| crystal | symmetry | system | measured | functional | remark | magnetization M [Bohr magnetons per atom] |
|---|---|---|---|---|---|---|
| CsRhF6 | R-3 | - | - | r²SCAN+SOC | - | 0.25 |
| Ba<sub>2</sub>V<sub>2</sub>Se<sub>2</sub>OF<sub>2</sub> | I4/mmm | [100] axis strained uniaxially by +1.5% | - | r²SCAN+D3(BJ) | not the ground state | 0.67 |
| TiPdTe<sub>4</sub> | P-3m1 | in the PtPdTe<sub>4</sub> lattice | - | LDA | - | 0.00 |
| CsDyS<sub>2</sub> | P6<sub>3</sub>/mmc | - | - | HSE06 | - | 1.25 |
| V<sub>2</sub>Zn<sub>5</sub>Fe | C222 | in the V<sub>2</sub>AlZn<sub>5</sub> lattice | - | LDA | doubtful | 0.04 |
| hexagonal close-packed Ni | - | shear strain of +3% between the [1-100] and [11-20] directions | unstrained Ni (fcc, Fm-3m): saturation moment per atom 0.6 μB | PBEsol | - | 0.65 |
| B2 ZrCo | - | - | - | r2SCAN | not the ground state | 0.50 |
| Fe2Si | P-3m1 | +0.75% shear strain between [0001] and [11-20] | - | PBEsol | - | 0.67 |
| InMnP | P4/nmm | in the MgMnP lattice | - | PBEsol | - | 0.19 |
| CoAl | Pmmn | - | - | LDA | - | 0.00 |
| Ti5Co | P4/mmm | - | - | r²SCAN+rVV10 | - | 0.06 |
| AuNi<sub>5</sub> | Cmmm | - | - | HSE06 | doubtful: the cell isn't fully relaxed | 0.77 |
| FrOsF<sub>6</sub> | R-3m | - | - | PBEsol | - | 0.38 |
| MnPt<sub>4</sub> | I4/m | - | - | PBEsol+SOC | - | 0.84 |
| CrWF<sub>6</sub> | R-3 | - | - | HSE06 | - | 0.00 |
| Ni<sub>2</sub>AuAl | P4/mmm | in the Ni<sub>2</sub>AuGa lattice | - | OFR2 | - | 0.00 |
| beta-NiMn | - | [111] axis strained uniaxially by +3% | - | r²SCAN-L | - | 2.27 |
| Mo<sub>2</sub>Mn<sub>3</sub>Si | R-3m | in the Nb<sub>2</sub>Mn<sub>3</sub>Si lattice | - | r2SCAN | - | 1.02 |
| CoNi<sub>5</sub> | P4/mmm | [110] axis strained uniaxially by +0.8% | - | r2SCAN | - | 0.93 |
| VNiSb | F-43m | at 2.5 GPa | - | MS-PBEl | - | 0.67 |
| Mn2CoNi9 | P-3m1 | - | - | HSE06 | - | 1.36 |
| Fe<sub>2</sub>Pd<sub>3</sub>Zn | P4/mmm | - | - | LDA | - | 1.06 |
| L12 Mn<sub>3</sub>Ge | - | - | Mn3Ge (D0_22, I4/mmm): saturation moment per atom 0.23 μB (298 K, composition Mn3.4Ge) | LDA | - | 1.19 |
| Cs<sub>2</sub>MoOF<sub>5</sub> | I4mm | (001)-plane biaxial strain: -3.6%, cell clamped out of plane | - | HSE06 | - | 0.11 |
| RuCo<sub>2</sub>Ni<sub>2</sub> | R-3m | -0.8% isotropic strain within the (0001) plane | - | SCAN+rVV10 | - | 1.00 |
| TiAgCu | I4mm | in the ZrAgCu lattice | - | r2SCAN | - | 0.23 |
| Fe<sub>3</sub>PdO | Pm-3m | - | - | SCAN | - | 1.72 |
| HfV<sub>2</sub>S<sub>4</sub>Se<sub>2</sub> | P-3m1 | in the HfZr<sub>2</sub>S<sub>4</sub>Se<sub>2</sub> lattice | - | HISS | - | 0.29 |
| Ba<sub>3</sub>VSe<sub>5</sub> | I4/mcm | - | - | EV93 | - | 0.11 |
| Mn<sub>3</sub>Ga | Fm-3m | - | Mn3Ga (cubic D0_3, Fm-3m): saturation moment per atom 0.133 μB (film, 300 K, on V-buffered MgO, possible atomic disorder) | vdW-DF-cx | not the ground state | 1.65 |
| MnZnS<sub>2</sub> | P-4m2 | in the MnZnSe<sub>2</sub> lattice | - | r2SCAN | - | 0.00 |
| MnCo4Ga3 | R-3m | -2.4% biaxial strain in the (0001) plane | - | r2SCAN | - | 0.70 |